Relaxed structures from a DFT study of interstitial Cu at the Ga core of the 30° Shockley partial in GaSb (F-43m)

They can include metastable forms and reference structures, such as a clean host or a free molecule. Learned potentials proposed many of the starting structures, and made any amorphous part.

The defect in the dipole's cell (CuGa288Sb288, charge +1), relaxed in r2SCAN:
577
Lattice="23.1983 -21.2788 1.0439 21.9976 21.2788 -0.9209 0 0 17.3492" pbc="T T T"
Sb 13.513 10.176 -0.389
Ga 16.039 11.048 -0.259
Ga 31.073 11.063 -0.305
Sb 18.603 6.64 -0.2
Sb 26.13 6.622 -0.154
Ga 21.113 7.514 -0.162
Ga 28.624 7.503 -0.208
Sb 21.082 10.169 -0.183
Sb 28.59 10.154 -0.221
Ga 23.588 11.048 -0.173
Sb 16.067 13.713 -0.24
Ga 18.589 14.593 -0.158
Ga 26.087 14.589 -0.169
Sb 23.714 3.084 -0.065
Ga 18.671 3.986 -0.124
Ga 26.207 3.97 -0.086
Sb 23.586 13.705 -0.142
Sb 26.112 17.244 -0.095
Sb 18.654 17.253 -0.077
Ga 21.177 18.153 -0.043
Sb 14.017 -0.482 0.149
Sb 21.352 -0.448 0.085
Ga 16.461 0.449 0.06
Ga 23.846 0.433 0.077
Ga 14.035 -3.144 0.302
Ga 29.063 -3.103 0.277
Sb 31.687 -7.511 0.436
Sb 34.218 -3.89 0.441
Ga 11.607 -6.825 0.498
Ga 34.205 -6.579 0.538
Sb 11.625 -4.213 0.506
Sb 9.077 -7.584 0.642
Ga 6.602 -3.132 0.766
Ga 36.767 -3.065 0.897
Sb 6.638 -0.454 0.922
Ga 4.199 0.479 1.029
Sb 44.595 -0.459 1.16
Ga 42.126 0.454 1.214
Sb 36.963 -0.407 1.321
Sb 4.562 3.119 1.295
Ga 7.119 3.986 1.369
Sb 7.176 6.647 1.475
Ga 37.327 4.072 1.602
Sb 37.357 6.708 1.647
Ga 9.713 7.494 1.69
Sb 12.359 3.043 1.829
Sb 34.838 3.251 1.846
Ga 32.364 7.558 1.816
Sb 32.343 10.199 1.835
Ga 12.251 11.088 1.753
Ga 14.865 3.974 1.948
Sb 14.81 6.633 1.861
Sb 17.307 10.175 1.926
Sb 10.36 -0.674 1.997
Ga 29.955 3.978 2.033
Sb 22.371 6.627 2.017
Sb 29.89 6.633 1.953
Ga 17.327 7.516 1.954
Ga 24.871 7.507 2.011
Sb 24.838 10.16 1.993
Ga 27.336 11.039 1.952
Ga 19.823 11.052 1.984
Sb 19.836 13.711 2.016
Sb 27.327 13.689 1.98
Ga 22.346 14.595 2.038
Sb 19.942 3.093 2.069
Sb 27.474 3.084 2.089
Ga 22.443 3.974 2.085
Sb 22.396 17.253 2.122
Ga 24.904 18.15 2.103
Sb 25.164 -0.452 2.239
Sb 32.513 -0.454 2.189
Ga 20.096 0.445 2.247
Ga 27.668 0.433 2.221
Ga 22.769 -17.261 2.334
Sb 17.61 -0.449 2.289
Ga 12.731 0.436 2.26
Sb 20.265 -18.162 2.362
Sb 22.833 -14.607 2.42
Ga 25.345 -13.724 2.434
Ga 22.832 -6.637 2.44
Sb 22.774 -3.983 2.374
Ga 17.753 -3.101 2.394
Ga 25.278 -3.105 2.384
Ga 17.853 -13.698 2.484
Sb 17.854 -11.051 2.514
Sb 25.367 -11.066 2.469
Ga 20.354 -10.17 2.468
Ga 27.883 -10.189 2.519
Sb 20.33 -7.518 2.453
Sb 27.875 -7.529 2.495
Ga 15.313 -6.659 2.532
Sb 15.272 -4.005 2.479
Sb 30.35 -3.986 2.49
Ga 32.864 -3.079 2.549
Ga 34.823 0.696 2.474
Ga 30.39 -6.648 2.579
Ga 10.332 -3.262 2.61
Sb 32.937 -11.104 2.686
Ga 12.847 -10.215 2.658
Sb 12.833 -7.574 2.69
Sb 35.471 -7.509 2.741
Ga 7.82 -6.712 2.824
Sb 7.836 -4.07 2.881
Ga 38.007 -6.673 2.962
Sb 38.069 -4.01 3.034
Ga 8.1 0.451 2.984
Ga 40.612 -3.129 3.144
Sb 3.045 -0.46 3.208
Ga 0.574 0.458 3.268
Sb 40.894 -0.47 3.365
Ga 38.447 0.45 3.396
Sb 8.428 3.065 3.523
Sb 38.548 3.118 3.718
Ga 36.117 7.572 3.839
Ga 10.996 3.879 3.92
Sb 10.992 6.57 3.892
Sb 13.513 10.173 3.949
Ga 33.647 4.158 4.043
Sb 33.604 6.77 3.997
Ga 13.512 7.494 4.004
Ga 31.089 11.058 4.022
Sb 18.596 6.631 4.14
Ga 28.629 7.521 4.12
Sb 28.595 10.17 4.111
Ga 16.035 11.054 4.083
Sb 16.055 13.721 4.108
Sb 16.151 3.09 4.161
Sb 31.229 3.099 4.199
Ga 18.665 3.975 4.217
Ga 26.203 3.973 4.242
Sb 26.138 6.627 4.176
Ga 21.107 7.51 4.177
Sb 21.082 10.166 4.156
Ga 23.589 11.049 4.164
Sb 23.599 13.707 4.195
Ga 18.579 14.592 4.187
Ga 26.103 14.594 4.167
Sb 26.152 17.253 4.241
Sb 23.713 3.088 4.263
Sb 18.634 17.252 4.276
Ga 21.155 18.151 4.304
Sb 21.396 -0.449 4.4
Ga 16.292 0.445 4.427
Ga 23.881 0.438 4.383
Ga 31.393 0.431 4.43
Sb 23.998 -18.159 4.497
Ga 26.521 -17.261 4.516
Ga 21.51 -3.1 4.531
Sb 13.79 -0.476 4.541
Sb 28.893 -0.448 4.45
Ga 19.04 -17.257 4.554
Sb 19.088 -14.603 4.633
Sb 26.593 -14.605 4.607
Ga 21.59 -13.716 4.598
Sb 21.601 -11.06 4.633
Ga 24.108 -10.178 4.634
Sb 24.091 -7.522 4.618
Ga 19.077 -6.64 4.623
Ga 26.603 -6.646 4.649
Sb 19.019 -3.989 4.56
Sb 26.552 -3.99 4.575
Ga 14.007 -3.125 4.642
Ga 29.061 -3.101 4.628
Ga 29.117 -13.728 4.677
Sb 29.153 -11.064 4.702
Ga 16.607 -10.175 4.695
Sb 16.583 -7.528 4.686
Sb 14.12 -11.077 4.791
Ga 31.679 -10.187 4.827
Sb 31.692 -7.51 4.774
Ga 11.543 -6.648 4.843
Sb 34.233 -3.892 4.788
Ga 34.212 -6.582 4.874
Sb 11.519 -3.978 4.856
Sb 9.069 -7.574 4.975
Ga 34.996 0.725 4.991
Ga 6.664 -3.144 5.098
Ga 36.813 -3.142 5.209
Sb 6.911 -0.479 5.204
Ga 4.411 0.452 5.327
Sb 44.506 -0.459 5.534
Sb 37.302 -0.525 5.602
Ga 42.032 0.456 5.605
Sb 4.592 3.109 5.623
Ga 7.135 3.977 5.688
Sb 7.188 6.641 5.8
Ga 37.366 4.089 5.915
Sb 37.37 6.719 5.986
Ga 9.72 7.492 6.021
Sb 34.921 3.17 6.142
Ga 12.251 11.086 6.09
Sb 12.32 3.024 6.186
Sb 14.796 6.616 6.205
Ga 32.349 7.581 6.186
Sb 32.337 10.215 6.186
Ga 14.846 3.95 6.294
Ga 29.929 3.993 6.328
Sb 29.877 6.645 6.285
Ga 17.317 7.505 6.292
Ga 24.874 7.504 6.343
Sb 17.304 10.167 6.262
Sb 24.837 10.157 6.329
Ga 19.821 11.046 6.321
Ga 27.335 11.034 6.291
Sb 19.839 13.705 6.35
Sb 27.322 13.683 6.325
Sb 19.948 3.093 6.404
Sb 27.453 3.088 6.419
Ga 22.447 3.973 6.42
Sb 22.374 6.626 6.352
Ga 22.351 14.593 6.371
Sb 22.406 17.251 6.448
Ga 24.914 18.156 6.427
Ga 20.125 0.444 6.541
Sb 17.644 -0.453 6.559
Sb 25.1 -0.458 6.584
Sb 32.905 -0.378 6.607
Ga 27.578 0.435 6.565
Sb 20.253 -18.16 6.71
Ga 22.763 -17.26 6.679
Sb 22.767 -3.987 6.715
Ga 17.756 -3.105 6.718
Ga 25.268 -3.109 6.721
Sb 22.828 -14.605 6.761
Ga 17.866 -13.694 6.819
Ga 25.339 -13.715 6.775
Sb 25.369 -11.058 6.807
Ga 20.356 -10.169 6.808
Sb 20.327 -7.518 6.796
Sb 27.886 -7.517 6.832
Ga 22.828 -6.64 6.78
Sb 15.275 -4.009 6.798
Sb 30.382 -3.961 6.823
Ga 12.568 0.42 6.761
Sb 17.857 -11.047 6.855
Ga 27.886 -10.179 6.858
Ga 15.319 -6.661 6.856
Ga 30.406 -6.629 6.915
Ga 32.903 -3.039 6.899
Sb 32.938 -11.107 7.022
Ga 12.846 -10.216 6.956
Sb 12.836 -7.578 6.953
Sb 35.464 -7.514 7.085
Ga 10.304 -3.259 7.136
Ga 7.816 -6.725 7.169
Ga 37.995 -6.669 7.321
Sb 7.814 -4.086 7.255
Sb 38.036 -4.003 7.416
Cu 35.461 0.318 7.389
Ga 40.58 -3.132 7.498
Sb 3.099 -0.453 7.469
Ga 0.624 0.458 7.548
Ga 7.935 0.477 7.493
Sb 10.288 -0.667 7.748
Sb 40.795 -0.467 7.777
Ga 38.34 0.53 7.859
Sb 8.392 3.088 7.881
Sb 38.533 3.176 8.08
Sb 10.982 6.577 8.234
Ga 36.104 7.58 8.173
Ga 10.976 3.892 8.271
Ga 33.62 4.02 8.331
Sb 33.622 6.674 8.308
Ga 13.507 7.496 8.343
Sb 13.512 10.174 8.287
Ga 16.037 11.048 8.421
Ga 31.071 11.067 8.363
Sb 16.065 13.713 8.443
Sb 16.17 3.086 8.497
Sb 31.161 3.121 8.507
Sb 18.603 6.638 8.477
Sb 26.126 6.625 8.516
Ga 21.113 7.512 8.513
Ga 28.619 7.507 8.462
Sb 21.083 10.167 8.494
Sb 28.588 10.157 8.45
Ga 23.589 11.047 8.502
Sb 23.589 13.703 8.535
Ga 18.588 14.592 8.52
Ga 26.089 14.587 8.506
Ga 31.366 0.481 8.628
Sb 23.707 3.085 8.603
Ga 18.672 3.984 8.551
Ga 26.198 3.973 8.581
Sb 26.116 17.243 8.582
Sb 18.651 17.251 8.603
Ga 21.176 18.15 8.635
Sb 28.89 -0.458 8.712
Ga 16.462 0.449 8.733
Ga 23.832 0.433 8.734
Sb 24.01 -18.161 8.827
Ga 26.532 -17.265 8.843
Sb 14.018 -0.482 8.823
Sb 21.342 -0.449 8.75
Ga 19.045 -17.25 8.905
Sb 26.597 -14.609 8.936
Ga 21.589 -13.714 8.94
Sb 19.002 -3.986 8.9
Sb 26.55 -3.99 8.908
Ga 21.496 -3.101 8.869
Sb 19.086 -14.597 8.978
Ga 29.124 -13.741 9.007
Sb 21.604 -11.06 8.972
Sb 29.151 -11.075 9.037
Ga 16.592 -10.179 9.032
Ga 24.11 -10.178 8.973
Sb 16.565 -7.528 9.026
Sb 24.094 -7.523 8.954
Ga 19.061 -6.639 8.962
Ga 26.604 -6.646 8.984
Ga 14.035 -3.144 8.976
Ga 29.061 -3.107 8.951
Sb 14.092 -11.053 9.126
Sb 31.679 -7.52 9.114
Sb 34.211 -3.921 9.13
Ga 31.674 -10.196 9.163
Ga 11.607 -6.825 9.172
Ga 34.196 -6.6 9.22
Sb 11.625 -4.213 9.18
Sb 9.076 -7.581 9.313
Ga 6.604 -3.132 9.442
Ga 36.736 -3.03 9.547
Sb 6.645 -0.454 9.602
Ga 4.208 0.479 9.711
Sb 44.596 -0.463 9.843
Sb 36.699 -0.349 9.832
Ga 42.129 0.451 9.905
Sb 4.565 3.119 9.972
Ga 7.121 3.985 10.045
Sb 7.177 6.646 10.15
Ga 37.302 4.083 10.285
Sb 37.349 6.715 10.321
Ga 9.714 7.493 10.366
Ga 12.252 11.084 10.43
Sb 12.36 3.043 10.504
Sb 34.821 3.238 10.524
Sb 14.81 6.632 10.537
Ga 32.355 7.567 10.481
Sb 32.339 10.205 10.502
Ga 14.867 3.973 10.624
Sb 29.882 6.638 10.622
Ga 17.328 7.515 10.63
Sb 17.308 10.175 10.603
Ga 27.337 11.038 10.627
Sb 10.364 -0.674 10.675
Sb 19.942 3.092 10.744
Ga 29.937 3.986 10.705
Sb 22.372 6.625 10.692
Ga 24.872 7.505 10.686
Sb 24.839 10.158 10.668
Ga 19.824 11.052 10.66
Sb 19.836 13.71 10.692
Sb 27.328 13.688 10.656
Ga 22.347 14.594 10.714
Sb 27.458 3.087 10.755
Ga 22.443 3.972 10.759
Sb 22.397 17.251 10.797
Ga 24.905 18.149 10.779
Sb 25.126 -0.456 10.898
Sb 32.472 -0.453 10.861
Ga 12.735 0.436 10.936
Ga 20.099 0.444 10.92
Ga 27.615 0.435 10.868
Sb 20.273 -18.164 11.044
Ga 22.775 -17.261 11.013
Sb 22.767 -3.986 11.047
Sb 17.612 -0.449 10.963
Sb 22.834 -14.607 11.097
Ga 25.345 -13.725 11.11
Sb 25.366 -11.068 11.145
Ga 20.351 -10.171 11.142
Sb 20.327 -7.52 11.127
Ga 22.828 -6.64 11.114
Ga 17.754 -3.101 11.069
Ga 25.269 -3.108 11.055
Ga 17.849 -13.697 11.159
Sb 17.851 -11.05 11.189
Ga 27.88 -10.192 11.194
Sb 27.87 -7.533 11.17
Ga 15.312 -6.658 11.206
Sb 15.272 -4.005 11.154
Sb 30.342 -3.99 11.165
Ga 32.851 -3.073 11.221
Ga 12.845 -10.214 11.332
Ga 30.384 -6.65 11.256
Ga 10.334 -3.263 11.286
Sb 32.937 -11.105 11.361
Sb 12.832 -7.574 11.364
Sb 35.469 -7.515 11.419
Ga 34.719 0.746 11.416
Ga 7.822 -6.714 11.499
Ga 37.994 -6.641 11.629
Sb 7.838 -4.072 11.557
Sb 38.043 -3.969 11.697
Ga 8.106 0.45 11.662
Ga 40.592 -3.12 11.812
Sb 3.046 -0.462 11.885
Ga 0.576 0.456 11.945
Sb 40.796 -0.454 12.003
Ga 38.316 0.458 12.037
Sb 8.431 3.065 12.2
Sb 38.526 3.119 12.388
Ga 36.105 7.571 12.516
Ga 10.998 3.88 12.596
Sb 10.993 6.57 12.567
Sb 13.514 10.174 12.626
Ga 33.613 4.184 12.688
Sb 33.585 6.788 12.664
Ga 13.514 7.495 12.68
Ga 31.089 11.056 12.697
Sb 16.153 3.089 12.837
Sb 18.598 6.629 12.816
Ga 28.629 7.52 12.796
Sb 21.084 10.165 12.831
Sb 28.595 10.17 12.787
Ga 23.591 11.048 12.84
Ga 16.032 11.067 12.753
Sb 16.048 13.738 12.772
Ga 26.104 14.592 12.843
Sb 23.712 3.087 12.94
Sb 31.203 3.091 12.855
Ga 18.667 3.973 12.893
Ga 26.201 3.972 12.918
Sb 26.138 6.626 12.852
Ga 21.109 7.508 12.853
Sb 23.6 13.706 12.87
Ga 18.574 14.602 12.857
Sb 18.627 17.263 12.941
Sb 26.153 17.252 12.916
Ga 31.253 0.411 13.042
Ga 21.148 18.154 12.973
Sb 28.791 -0.461 13.096
Sb 21.393 -0.45 13.077
Ga 16.297 0.445 13.104
Ga 23.877 0.437 13.06
Sb 24.001 -18.161 13.175
Ga 19.025 -17.261 13.224
Ga 26.523 -17.261 13.193
Sb 19.017 -3.99 13.235
Sb 26.537 -3.999 13.249
Ga 21.509 -3.101 13.206
Sb 13.794 -0.476 13.218
Sb 19.08 -14.606 13.307
Sb 26.593 -14.606 13.283
Ga 21.583 -13.719 13.272
Sb 21.596 -11.063 13.308
Ga 24.103 -10.183 13.309
Sb 24.084 -7.528 13.293
Ga 26.594 -6.654 13.324
Ga 19.075 -6.641 13.298
Ga 14.009 -3.125 13.317
Ga 29.041 -3.107 13.296
Ga 29.118 -13.728 13.352
Sb 29.152 -11.065 13.377
Ga 16.604 -10.175 13.37
Sb 16.581 -7.528 13.361
Sb 31.69 -7.51 13.448
Sb 14.117 -11.077 13.466
Ga 31.678 -10.187 13.502
Ga 11.544 -6.649 13.519
Ga 34.209 -6.578 13.547
Sb 11.521 -3.98 13.532
Sb 34.234 -3.891 13.452
Sb 9.07 -7.575 13.65
Ga 6.665 -3.146 13.774
Ga 36.803 -3.092 13.885
Sb 6.912 -0.48 13.88
Ga 34.872 0.702 13.923
Ga 4.413 0.451 14.002
Sb 44.468 -0.453 14.189
Ga 41.979 0.457 14.25
Sb 37.174 -0.464 14.27
Sb 4.594 3.108 14.298
Ga 7.137 3.978 14.363
Sb 7.189 6.642 14.475
Ga 37.335 4.079 14.586
Sb 37.361 6.712 14.658
Ga 9.721 7.494 14.696
Sb 34.87 3.21 14.774
Ga 12.251 11.091 14.765
Sb 12.321 3.024 14.861
Sb 14.797 6.617 14.88
Ga 32.345 7.584 14.866
Sb 17.303 10.172 14.931
Sb 32.336 10.218 14.864
Ga 14.847 3.95 14.969
Ga 29.932 3.989 14.998
Sb 22.377 6.625 15.028
Sb 29.877 6.642 14.962
Ga 17.317 7.509 14.964
Ga 24.877 7.502 15.021
Sb 24.839 10.155 15.006
Ga 19.821 11.049 14.993
Ga 27.337 11.032 14.969
Sb 19.837 13.71 15.019
Sb 27.323 13.681 15.001
Ga 22.348 14.596 15.042
Sb 32.73 -0.389 15.137
Sb 19.951 3.092 15.082
Sb 27.453 3.088 15.097
Ga 22.451 3.972 15.099
Sb 22.402 17.255 15.118
Ga 24.91 18.157 15.099
Sb 17.649 -0.453 15.237
Ga 20.131 0.444 15.223
Ga 22.752 -17.263 15.35
Sb 25.092 -0.459 15.268
Ga 27.565 0.436 15.253
Sb 20.238 -18.163 15.379
Sb 22.823 -14.608 15.434
Ga 25.335 -13.718 15.449
Sb 22.764 -3.988 15.391
Ga 17.757 -3.105 15.394
Ga 25.265 -3.11 15.398
Ga 12.568 0.42 15.436
Ga 17.856 -13.697 15.492
Sb 25.366 -11.06 15.481
Sb 17.853 -11.05 15.529
Ga 20.352 -10.171 15.483
Ga 27.883 -10.182 15.533
Sb 20.324 -7.52 15.472
Sb 27.881 -7.521 15.506
Ga 15.319 -6.661 15.532
Ga 22.825 -6.641 15.456
Sb 15.276 -4.009 15.474
Sb 30.368 -3.967 15.493
Ga 32.881 -3.03 15.54
Ga 12.846 -10.217 15.634
Sb 12.837 -7.579 15.63
Ga 30.4 -6.633 15.587
Sb 32.94 -11.105 15.696
Sb 35.466 -7.507 15.756
Ga 7.817 -6.728 15.845
Ga 10.303 -3.26 15.811
Sb 7.815 -4.088 15.931
Ga 37.995 -6.653 15.988
Sb 38.04 -3.987 16.079
Sb 3.083 -0.45 16.134
Ga 40.584 -3.119 16.169
Ga 0.603 0.459 16.205
Ga 7.934 0.477 16.167
Sb 10.287 -0.668 16.422
Sb 40.769 -0.454 16.437
Ga 38.298 0.499 16.526
Sb 8.392 3.088 16.556
Sb 38.515 3.151 16.739
Ga 36.107 7.577 16.849
Ga 10.975 3.892 16.945
Sb 10.982 6.578 16.909
Ga 33.629 4.026 16.989
Sb 33.624 6.678 16.987
Ga 13.506 7.498 17.017
Sb 16.17 3.087 17.172
Sb 31.172 3.122 17.182
Ga 31.39 0.482 17.277
Sb 28.908 -0.452 17.392
Sb 24.004 -18.161 17.497
Ga 26.528 -17.265 17.515
Ga 21.498 -3.1 17.547
Ga 19.023 -17.256 17.573
Sb 19.08 -14.602 17.648
Sb 26.597 -14.608 17.609
Ga 21.583 -13.717 17.613
Sb 21.602 -11.062 17.646
Ga 24.108 -10.179 17.648
Sb 24.094 -7.523 17.629
Ga 19.062 -6.638 17.638
Sb 19.004 -3.985 17.576
Sb 26.553 -3.988 17.584
Ga 29.124 -13.739 17.681
Sb 29.154 -11.072 17.711
Ga 16.593 -10.179 17.708
Sb 16.566 -7.528 17.702
Ga 26.605 -6.645 17.659
Sb 14.094 -11.055 17.803
Ga 31.677 -10.189 17.837
